Relaxed structures from a DFT study of Al(CH3CH(CH2)CH3)(acac) adsorbed on Al-terminated NiAl(100)

They can include metastable forms and reference structures, such as a clean host or a free molecule. Learned potentials proposed many of the starting structures, and made any amorphous part.

A slab (Al73C9H16Ni54O2), relaxed in rev-vdW-DF2 with the first 72 atoms held:
154
Lattice="12.2214 0 0 0 12.2214 0 0 0 30" pbc="T T F"
Al 2.037 0 6
Al 6.111 0 6
Al 10.184 0 6
Al 0 2.037 6
Al 4.074 2.037 6
Al 8.148 2.037 6
Al 2.037 4.074 6
Al 6.111 4.074 6
Al 10.184 4.074 6
Al 0 6.111 6
Al 4.074 6.111 6
Al 8.148 6.111 6
Al 2.037 8.148 6
Al 6.111 8.148 6
Al 10.184 8.148 6
Al 0 10.184 6
Al 4.074 10.184 6
Al 8.148 10.184 6
Ni 0 0 7.44
Ni 4.074 0 7.44
Ni 8.148 0 7.44
Ni 2.037 2.037 7.44
Ni 6.111 2.037 7.44
Ni 10.184 2.037 7.44
Ni 0 4.074 7.44
Ni 4.074 4.074 7.44
Ni 8.148 4.074 7.44
Ni 2.037 6.111 7.44
Ni 6.111 6.111 7.44
Ni 10.184 6.111 7.44
Ni 0 8.148 7.44
Ni 4.074 8.148 7.44
Ni 8.148 8.148 7.44
Ni 2.037 10.184 7.44
Ni 6.111 10.184 7.44
Ni 10.184 10.184 7.44
Al 2.037 0 8.881
Al 6.111 0 8.881
Al 10.184 0 8.881
Al 0 2.037 8.881
Al 4.074 2.037 8.881
Al 8.148 2.037 8.881
Al 2.037 4.074 8.881
Al 6.111 4.074 8.881
Al 10.184 4.074 8.881
Al 0 6.111 8.881
Al 4.074 6.111 8.881
Al 8.148 6.111 8.881
Al 2.037 8.148 8.881
Al 6.111 8.148 8.881
Al 10.184 8.148 8.881
Al 0 10.184 8.881
Al 4.074 10.184 8.881
Al 8.148 10.184 8.881
Ni 0 0 10.321
Ni 4.074 0 10.321
Ni 8.148 0 10.321
Ni 2.037 2.037 10.321
Ni 6.111 2.037 10.321
Ni 10.184 2.037 10.321
Ni 0 4.074 10.321
Ni 4.074 4.074 10.321
Ni 8.148 4.074 10.321
Ni 2.037 6.111 10.321
Ni 6.111 6.111 10.321
Ni 10.184 6.111 10.321
Ni 0 8.148 10.321
Ni 4.074 8.148 10.321
Ni 8.148 8.148 10.321
Ni 2.037 10.184 10.321
Ni 6.111 10.184 10.321
Ni 10.184 10.184 10.321
Al 6.108 0.006 11.768
Al 10.195 0.006 11.753
Al 4.074 2.033 11.791
Al 8.148 2.05 11.754
Al 12.214 2.026 11.751
Al 2.039 4.07 11.773
Al 6.096 4.094 11.789
Al 10.174 4.071 11.752
Al 4.079 6.096 11.779
Al 8.127 6.127 11.79
Al 12.217 6.113 11.766
Al 2.027 8.148 11.787
Al 6.124 8.144 11.778
Al 10.188 8.149 11.791
Al 0.02 10.172 11.786
Al 4.073 10.193 11.786
Al 8.151 10.184 11.772
Al 2.049 12.2 11.785
Ni 12.21 0.012 13.205
Ni 8.197 0.058 13.18
Ni 2.009 2.012 13.206
Ni 6.123 2.056 13.238
Ni 12.167 4.022 13.183
Ni 8.161 4.067 13.19
Ni 2.044 6.12 13.239
Ni 10.168 6.094 13.223
Ni 4.082 8.139 13.198
Ni 6.1 10.178 13.242
Ni 10.208 10.207 13.214
Ni 10.182 2.039 13.268
Ni 4.06 4.074 13.344
Ni 0.019 8.136 13.335
Ni 8.142 8.166 13.334
Ni 2.079 10.144 13.319
Ni 4.084 12.195 13.333
Ni 6.065 6.164 13.369
Al 6.178 0.011 14.563
Al 10.196 -0.001 14.628
Al 0.002 2.023 14.63
Al 4.053 2.023 14.631
Al 8.145 2.058 14.635
Al 1.961 4.043 14.582
Al 6.15 4.076 14.616
Al 10.165 4.078 14.634
Al 12.21 6.042 14.56
Al 8.156 6.081 14.629
Al 10.189 8.157 14.634
Al 0.005 10.216 14.629
Al 8.175 10.264 14.579
Al 2.005 12.217 14.631
Al 4.011 6.104 14.664
Al 2.054 8.135 14.715
Al 6.119 8.212 14.67
Al 4.086 10.164 14.717
O 3.716 6.498 16.422
O 5.728 8.501 16.429
C 2.675 7.687 16.638
C 4.533 9.542 16.641
H 1.153 6.197 17.104
H 6.018 11.069 17.107
C 3.521 8.697 17.398
C 1.605 7.104 17.539
C 5.11 10.616 17.54
Al 4.933 7.284 17.575
H 0.804 7.845 17.692
H 4.366 11.416 17.688
H 4.13 4.349 17.847
H 5.715 3.539 17.857
H 6.911 5.789 18.037
H 2.954 9.264 18.146
C 4.912 3.937 18.504
H 2.017 6.829 18.529
H 5.382 10.209 18.533
C 6.102 6.174 18.694
H 4.479 3.086 19.053
H 6.614 6.85 19.405
C 5.478 4.991 19.461
H 7.346 3.946 19.838
H 4.64 5.373 20.077
C 6.494 4.349 20.41
H 6.048 3.52 20.981
H 6.89 5.084 21.127

A slab (Al73C9H16Ni54O2), relaxed in rev-vdW-DF2 with the first 72 atoms held:
154
Lattice="12.2214 0 0 0 12.2214 0 0 0 30" pbc="T T F"
Al 2.037 0 6
Al 6.111 0 6
Al 10.184 0 6
Al 0 2.037 6
Al 4.074 2.037 6
Al 8.148 2.037 6
Al 2.037 4.074 6
Al 6.111 4.074 6
Al 10.184 4.074 6
Al 0 6.111 6
Al 4.074 6.111 6
Al 8.148 6.111 6
Al 2.037 8.148 6
Al 6.111 8.148 6
Al 10.184 8.148 6
Al 0 10.184 6
Al 4.074 10.184 6
Al 8.148 10.184 6
Ni 0 0 7.44
Ni 4.074 0 7.44
Ni 8.148 0 7.44
Ni 2.037 2.037 7.44
Ni 6.111 2.037 7.44
Ni 10.184 2.037 7.44
Ni 0 4.074 7.44
Ni 4.074 4.074 7.44
Ni 8.148 4.074 7.44
Ni 2.037 6.111 7.44
Ni 6.111 6.111 7.44
Ni 10.184 6.111 7.44
Ni 0 8.148 7.44
Ni 4.074 8.148 7.44
Ni 8.148 8.148 7.44
Ni 2.037 10.184 7.44
Ni 6.111 10.184 7.44
Ni 10.184 10.184 7.44
Al 2.037 0 8.881
Al 6.111 0 8.881
Al 10.184 0 8.881
Al 0 2.037 8.881
Al 4.074 2.037 8.881
Al 8.148 2.037 8.881
Al 2.037 4.074 8.881
Al 6.111 4.074 8.881
Al 10.184 4.074 8.881
Al 0 6.111 8.881
Al 4.074 6.111 8.881
Al 8.148 6.111 8.881
Al 2.037 8.148 8.881
Al 6.111 8.148 8.881
Al 10.184 8.148 8.881
Al 0 10.184 8.881
Al 4.074 10.184 8.881
Al 8.148 10.184 8.881
Ni 0 0 10.321
Ni 4.074 0 10.321
Ni 8.148 0 10.321
Ni 2.037 2.037 10.321
Ni 6.111 2.037 10.321
Ni 10.184 2.037 10.321
Ni 0 4.074 10.321
Ni 4.074 4.074 10.321
Ni 8.148 4.074 10.321
Ni 2.037 6.111 10.321
Ni 6.111 6.111 10.321
Ni 10.184 6.111 10.321
Ni 0 8.148 10.321
Ni 4.074 8.148 10.321
Ni 8.148 8.148 10.321
Ni 2.037 10.184 10.321
Ni 6.111 10.184 10.321
Ni 10.184 10.184 10.321
Al 2.034 0.01 11.752
Al 0.013 2.037 11.755
Al 8.147 2.034 11.772
Al 4.09 2.058 11.79
Al 2.057 4.088 11.788
Al 6.107 4.06 11.777
Al 10.191 4.077 11.768
Al 4.059 6.105 11.779
Al 8.156 6.111 11.786
Al 12.218 6.111 11.791
Al 2.033 8.145 11.773
Al 10.163 8.136 11.785
Al 6.111 8.157 11.787
Al 4.076 10.188 11.766
Al 8.135 10.165 11.786
Al 12.21 10.192 11.751
Al 6.112 12.218 11.791
Al 10.19 12.211 11.752
Ni 4.057 0.015 13.223
Ni 2.03 2.022 13.19
Ni 10.242 1.988 13.179
Ni 0.019 4.062 13.24
Ni 8.142 4.085 13.242
Ni 6.102 6.102 13.198
Ni 4.083 8.14 13.24
Ni 12.196 8.176 13.204
Ni 1.986 10.239 13.183
Ni 10.197 10.196 13.205
Ni 8.17 12.198 13.215
Ni 0.002 0.002 13.268
Ni 6.13 2.041 13.333
Ni 2.036 6.124 13.344
Ni 10.158 6.1 13.332
Ni 8.106 8.106 13.32
Ni 6.099 10.165 13.336
Ni 4.128 4.119 13.369
Al 2.041 0.019 14.634
Al 0.02 2.038 14.635
Al 4.045 2.027 14.628
Al 8.228 2.009 14.579
Al 2.04 4.034 14.612
Al 10.196 4.006 14.563
Al 12.207 6.133 14.63
Al 2.005 8.223 14.582
Al 10.18 8.18 14.63
Al 4.005 10.195 14.56
Al 8.179 10.18 14.629
Al 12.208 10.183 14.63
Al 6.119 12.216 14.634
Al 10.184 12.21 14.628
Al 6.176 4.064 14.669
Al 8.127 6.099 14.718
Al 4.067 6.173 14.664
Al 6.097 8.13 14.717
O 6.467 4.456 16.428
O 4.46 6.465 16.423
C 7.506 5.65 16.641
C 5.648 7.506 16.639
H 9.034 4.167 17.107
H 4.158 9.028 17.104
C 6.659 6.661 17.399
C 8.58 5.074 17.541
C 5.065 8.576 17.54
Al 5.247 5.245 17.573
H 9.379 5.818 17.689
H 5.805 9.378 17.694
H 1.522 4.387 17.781
H 2.291 5.993 17.818
H 3.795 3.236 18.002
H 7.225 7.228 18.147
H 8.173 4.801 18.533
C 1.884 5.188 18.451
H 4.79 8.164 18.53
C 4.144 4.05 18.672
H 1.009 5.589 18.986
H 4.822 3.551 19.392
C 2.929 4.631 19.422
H 1.924 2.73 19.738
H 3.276 5.467 20.061
C 2.291 3.581 20.336
H 1.437 3.995 20.894
H 3.018 3.189 21.064

A slab (Al73C9H16Ni54O2), relaxed in rev-vdW-DF2 with the first 72 atoms held:
154
Lattice="12.2214 0 0 0 12.2214 0 0 0 30" pbc="T T F"
Al 2.037 0 6
Al 6.111 0 6
Al 10.184 0 6
Al 0 2.037 6
Al 4.074 2.037 6
Al 8.148 2.037 6
Al 2.037 4.074 6
Al 6.111 4.074 6
Al 10.184 4.074 6
Al 0 6.111 6
Al 4.074 6.111 6
Al 8.148 6.111 6
Al 2.037 8.148 6
Al 6.111 8.148 6
Al 10.184 8.148 6
Al 0 10.184 6
Al 4.074 10.184 6
Al 8.148 10.184 6
Ni 0 0 7.44
Ni 4.074 0 7.44
Ni 8.148 0 7.44
Ni 2.037 2.037 7.44
Ni 6.111 2.037 7.44
Ni 10.184 2.037 7.44
Ni 0 4.074 7.44
Ni 4.074 4.074 7.44
Ni 8.148 4.074 7.44
Ni 2.037 6.111 7.44
Ni 6.111 6.111 7.44
Ni 10.184 6.111 7.44
Ni 0 8.148 7.44
Ni 4.074 8.148 7.44
Ni 8.148 8.148 7.44
Ni 2.037 10.184 7.44
Ni 6.111 10.184 7.44
Ni 10.184 10.184 7.44
Al 2.037 0 8.881
Al 6.111 0 8.881
Al 10.184 0 8.881
Al 0 2.037 8.881
Al 4.074 2.037 8.881
Al 8.148 2.037 8.881
Al 2.037 4.074 8.881
Al 6.111 4.074 8.881
Al 10.184 4.074 8.881
Al 0 6.111 8.881
Al 4.074 6.111 8.881
Al 8.148 6.111 8.881
Al 2.037 8.148 8.881
Al 6.111 8.148 8.881
Al 10.184 8.148 8.881
Al 0 10.184 8.881
Al 4.074 10.184 8.881
Al 8.148 10.184 8.881
Ni 0 0 10.321
Ni 4.074 0 10.321
Ni 8.148 0 10.321
Ni 2.037 2.037 10.321
Ni 6.111 2.037 10.321
Ni 10.184 2.037 10.321
Ni 0 4.074 10.321
Ni 4.074 4.074 10.321
Ni 8.148 4.074 10.321
Ni 2.037 6.111 10.321
Ni 6.111 6.111 10.321
Ni 10.184 6.111 10.321
Ni 0 8.148 10.321
Ni 4.074 8.148 10.321
Ni 8.148 8.148 10.321
Ni 2.037 10.184 10.321
Ni 6.111 10.184 10.321
Ni 10.184 10.184 10.321
Al 10.165 12.22 11.732
Al 2.045 0.006 11.772
Al 4.093 2.032 11.787
Al 8.14 2.038 11.787
Al 0.018 2.077 11.752
Al 2.045 4.081 11.777
Al 6.14 4.052 11.785
Al 10.195 4.098 11.78
Al -0.001 6.136 11.8
Al 4.08 6.111 11.763
Al 8.157 6.078 11.787
Al 6.097 8.123 11.754
Al 10.192 8.144 11.785
Al 2.018 8.163 11.782
Al 4.043 10.174 11.773
Al 8.139 10.169 11.765
Al 12.214 10.186 11.789
Al 6.1 12.218 11.767
Ni 12.195 0.059 13.14
Ni 10.206 2.043 13.2
Ni 4.125 4.071 13.194
Ni 2.06 6.149 13.199
Ni 6.111 6.083 13.24
Ni 8.115 8.098 13.207
Ni 6.064 10.121 13.187
Ni 10.185 10.181 13.232
Ni 4.078 12.211 13.216
Ni 8.112 12.212 13.221
Ni 2.058 2.047 13.3
Ni 8.164 4.005 13.347
Ni 0.053 4.106 13.343
Ni 10.194 6.158 13.287
Ni 4.061 8.127 13.252
Ni 1.972 10.192 13.269
Ni 6.153 2.012 13.359
Ni 12.203 8.254 13.387
Al 10.12 12.188 14.502
Al 0.025 2.034 14.584
Al 4.087 2.026 14.646
Al 2.125 4.13 14.607
Al 10.222 4.083 14.585
Al 4.077 6.092 14.636
Al 8.144 6.088 14.644
Al 0.037 6.166 14.637
Al 6.098 8.121 14.614
Al 8.095 10.143 14.576
Al 4.043 10.178 14.622
Al 6.093 12.129 14.603
Al 2.053 12.208 14.619
Al 8.213 1.976 14.73
Al 6.107 4.072 14.66
Al 2.05 8.162 14.653
Al 10.12 8.195 14.663
Al 12.203 10.347 14.796
O 9.952 0.244 16.316
O 12.082 1.771 16.443
C 9.085 1.427 16.608
Al 11.725 12.123 16.853
C 9.899 2.554 17.107
C 11.252 2.709 17.082
H 0.53 4.248 17.174
H 7.46 0.143 17.256
C 8.055 0.987 17.642
H 9.342 3.321 17.654
C 12.012 3.752 17.827
H 0.549 9.397 17.844
H 7.363 1.813 17.87
H 10.227 9.893 17.989
H 11.341 4.514 18.246
H 8.54 0.663 18.579
H 0.354 3.278 18.649
C 11.999 11.941 18.803
C 0.602 9.544 18.937
H 0.805 0.059 19.037
C 10.356 10.027 19.079
H 1.618 9.896 19.175
H 11.32 0.453 19.281
H 0.461 8.56 19.413
C 11.761 10.543 19.404
H 9.578 10.728 19.42
H 10.166 9.052 19.554
H 11.84 10.618 20.506

A slab (Al73C9H16Ni54O2), relaxed in rev-vdW-DF2 with the first 72 atoms held:
154
Lattice="12.2214 0 0 0 12.2214 0 0 0 30" pbc="T T F"
Al 2.037 0 6
Al 6.111 0 6
Al 10.184 0 6
Al 0 2.037 6
Al 4.074 2.037 6
Al 8.148 2.037 6
Al 2.037 4.074 6
Al 6.111 4.074 6
Al 10.184 4.074 6
Al 0 6.111 6
Al 4.074 6.111 6
Al 8.148 6.111 6
Al 2.037 8.148 6
Al 6.111 8.148 6
Al 10.184 8.148 6
Al 0 10.184 6
Al 4.074 10.184 6
Al 8.148 10.184 6
Ni 0 0 7.44
Ni 4.074 0 7.44
Ni 8.148 0 7.44
Ni 2.037 2.037 7.44
Ni 6.111 2.037 7.44
Ni 10.184 2.037 7.44
Ni 0 4.074 7.44
Ni 4.074 4.074 7.44
Ni 8.148 4.074 7.44
Ni 2.037 6.111 7.44
Ni 6.111 6.111 7.44
Ni 10.184 6.111 7.44
Ni 0 8.148 7.44
Ni 4.074 8.148 7.44
Ni 8.148 8.148 7.44
Ni 2.037 10.184 7.44
Ni 6.111 10.184 7.44
Ni 10.184 10.184 7.44
Al 2.037 0 8.881
Al 6.111 0 8.881
Al 10.184 0 8.881
Al 0 2.037 8.881
Al 4.074 2.037 8.881
Al 8.148 2.037 8.881
Al 2.037 4.074 8.881
Al 6.111 4.074 8.881
Al 10.184 4.074 8.881
Al 0 6.111 8.881
Al 4.074 6.111 8.881
Al 8.148 6.111 8.881
Al 2.037 8.148 8.881
Al 6.111 8.148 8.881
Al 10.184 8.148 8.881
Al 0 10.184 8.881
Al 4.074 10.184 8.881
Al 8.148 10.184 8.881
Ni 0 0 10.321
Ni 4.074 0 10.321
Ni 8.148 0 10.321
Ni 2.037 2.037 10.321
Ni 6.111 2.037 10.321
Ni 10.184 2.037 10.321
Ni 0 4.074 10.321
Ni 4.074 4.074 10.321
Ni 8.148 4.074 10.321
Ni 2.037 6.111 10.321
Ni 6.111 6.111 10.321
Ni 10.184 6.111 10.321
Ni 0 8.148 10.321
Ni 4.074 8.148 10.321
Ni 8.148 8.148 10.321
Ni 2.037 10.184 10.321
Ni 6.111 10.184 10.321
Ni 10.184 10.184 10.321
Al 6.111 8.168 11.731
Al 6.113 0.011 11.768
Al 10.21 0.013 11.754
Al 0 2.03 11.762
Al 4.079 2.018 11.787
Al 8.157 2.068 11.774
Al 2.031 4.066 11.776
Al 6.106 4.066 11.771
Al 10.171 4.092 11.782
Al 4.035 6.093 11.752
Al 8.146 6.116 11.789
Al 12.197 6.112 11.8
Al 2.012 8.137 11.781
Al 10.188 8.141 11.784
Al 0.033 10.175 11.788
Al 4.073 10.192 11.787
Al 8.162 10.193 11.764
Al 2.058 12.191 11.786
Ni 6.056 6.141 13.142
Ni 0.028 0.001 13.242
Ni 8.21 0.046 13.184
Ni 2.038 1.985 13.191
Ni 6.118 2.031 13.22
Ni 12.186 4.05 13.198
Ni 4.068 8.128 13.203
Ni 8.149 8.145 13.227
Ni 6.119 10.222 13.223
Ni 10.233 10.217 13.21
Ni 10.206 2.051 13.253
Ni 4.063 4.053 13.301
Ni 8.147 4.14 13.275
Ni 2.007 6.056 13.342
Ni 12.17 8.135 13.291
Ni 2.108 10.17 13.349
Ni 10.082 6.129 13.38
Ni 4.099 12.178 13.361
Al 6.145 8.213 14.503
Al 6.204 0.019 14.606
Al 10.21 0.014 14.614
Al 0.019 2.034 14.637
Al 4.081 2.023 14.646
Al 8.155 2.066 14.624
Al 1.983 3.984 14.609
Al 6.126 4.062 14.605
Al 4.079 6.087 14.584
Al 12.168 6.071 14.636
Al 2.026 8.11 14.584
Al 0.024 10.187 14.641
Al 8.188 10.237 14.573
Al 2.039 0.004 14.661
Al 10.176 4.063 14.655
Al 10.132 8.209 14.661
Al 4.136 10.118 14.737
Al 7.991 6.132 14.804
O 5.875 8.382 16.32
O 4.346 6.25 16.438
C 4.692 9.247 16.616
Al 6.217 6.613 16.859
C 3.41 7.077 17.083
C 3.567 8.43 17.116
H 1.869 5.579 17.167
H 5.969 10.88 17.258
H 2.801 8.985 17.668
C 5.137 10.273 17.651
H 5.755 3.83 17.842
H 8.255 4.506 17.765
C 2.365 6.316 17.823
H 4.308 10.954 17.899
H 1.603 6.985 18.244
H 2.837 5.747 18.643
H 5.48 9.781 18.579
C 6.419 6.396 18.816
C 5.805 3.938 18.942
C 8.228 4.614 18.864
H 8.974 5.375 19.14
H 7.159 7.15 19.145
H 8.543 3.652 19.298
H 4.793 4.192 19.295
C 6.826 5.006 19.339
H 5.456 6.702 19.272
H 6.072 2.952 19.354
H 6.852 5.045 20.446
